DFT results

According to r2SCAN+rVV10, an O atom (bonded to 6 Ti of the surface) of reacted Mo(CO)6 (split into C4MoO4 (on Ti), C (on Ti), O (on Ti) and CO (on Ti)) on pristine titanium (0001) substrate (adsorption density 0.84 nm⁻²) (remark: other products may be lower) has a shortest adsorbate–surface O–Ti distance of 2.06 Å, a longest adsorbate–surface O–Ti bond of 2.23 Å and a height relative to the topmost heavy atom of the surface before adsorption of -1.2 Å. According to r2SCAN+rVV10, a surface O atom (bonded to 3 Ti, and to Hf of the adsorbate; 1.8 Å below the adsorbate-free surface's top heavy atom; one of 2 alike) beside intact adsorbed HfBr4 on surface-hydroxylated anatase TiO2(001) (4.7 OH_t/nm²) (adsorption density 0.78 nm⁻²) (remark: the real surface's full reconstruction is left out) has a shortest O–Ti bond of 2.03 Å, a longest O–Ti bond length of 2.18 Å and a r(O_surf–Hf_ads) of 2.19 Å.